DFT results

compound, system, theory, remark, "segregation energy at the most stable site, relative to a substitutional site in bulk NiAl (negative = favorable segregation) [eV]"
Ni substituting for Al at the Σ3 (112)[1-10] symmetric tilt grain boundary in CsCl-type NiAl, one antisite atom per 0.80 nm², r²SCAN, not checked against measurements, -0.44